Simulation summary

rhombohedral Sc$_{2}$CSe (R-3m, #166)
functional: r2SCAN
formation energy: -1.38 eV per atom

rhombohedral rubidium bromate (R3m, #160)
functional: r2SCAN
electron mass (in the ab plane): 0.89 m_e
electron mass (along c): 0.85 m_e

Cs (P63/mmc)
functional: r2SCAN
nearest neighbours (Cs–Cs): 5.59 Å

rhombohedral BaPtCuAl (R3m, #160)
functional: r2SCAN
interband ε2 (0.5 eV): 38
interband ε2 (0.75 eV): 23
interband ε2 (1 eV): 21
interband ε2 (1.25 eV): 17
interband ε2 (1.5 eV): 13
interband ε2 (2 eV): 8.8

monoclinic Sc$_{4}$CCl$_{5}$ (C2/m, #12)
functional: r2SCAN
formation energy: -1.97 eV per atom

tetragonal MoMn$_{2}$GeN (P4/mbm, #127)
functional: r2SCAN
electrons per atom (filled shells, Mo 4d): 5.2
band centre from the Fermi level (filled shells, Mo 4d): -3.03 eV
electrons per atom (filled shells, Mn 3d): 5.6
band centre from the Fermi level (filled shells, Mn 3d): -2.92 eV
electrons per atom (filled shells, Ge 4s): 1.4
band centre from the Fermi level (filled shells, Ge 4s): -10.03 eV

tetragonal NbRhIrZn (I-4m2, #119)
functional: r2SCAN
states at the Fermi level: 0.32 per eV per atom

cubic ordered V$_{3}$Sn$_{0.5}$Si$_{0.5}$ (Pm-3, #200)
functional: r2SCAN
volume: 13.9 Å³ per atom

La3AtO7 (Cmcm)
functional: r2SCAN
distance to the next valence band: 0.30 eV

monoclinic Cu$_{2}$ZnOsO$_{6}$ (C2/c, #15)
functional: r2SCAN+U
mean Bader charge (Cu): 0.98 e
mean Bader charge (Zn): 1.40 e
mean Bader charge (Os): 2.75 e
mean Bader charge (O): -1.02 e

Mg2MnO4 (Cmmm)
functional: r2SCAN+U
electron mass (along c): 1.0 m_e
electron mass (along a): 2.1 m_e
electron mass (along b): 11 m_e

tetragonal BaNiIn$_{3}$ (I4mm, #107)
functional: r2SCAN
field gradient Vzz (Ba): 4.90 ×10²¹ V/m²
field gradient's asymmetry (Ba): 0.00
quadrupole coupling size (Ba): 28.0 MHz
highest NQR line (Ba): 14.0 MHz

RbAgSO4 (P31c)
functional: r2SCAN shifted to the HSE06 gap
onset of direct absorption at 1 per μm: 5.41 eV
computed onset above band gap: 0.86 eV
onset of direct absorption at 10 per μm: 6.49 eV
direct absorption at 589 nm: 0.00 per μm
efficiency of an ideal solar cell 0.5 μm thick by direct absorption: 0.0 %

tetragonal Hf$_{2}$NiIr$_{3}$Si$_{4}$ (P-4m2, #115)
functional: r2SCAN
shear modulus: 62.6 GPa
Young's modulus: 171 GPa
Poisson ratio: 0.37
density: 12.2 g/cm³
hydrostatic bulk modulus: 213 GPa
universal anisotropy index: 0.62

monoclinic MnSnF$_{4}$ (C2/c, #15)
functional: r2SCAN+U
sizes of spin moments (with spin-orbit coupling, Mn): 4.20 μB

tetragonal Ra$_{3}$MnO$_{5}$ (I4/mcm, #140)
functional: r2SCAN+U
mean electron effective mass: 38.00 electron masses